DFT results

compound; space group; functional; calculated E_g [eV]
ordered ZnTe0.25S0.25Se0.5; Pm; HSE06@PBE; 1.6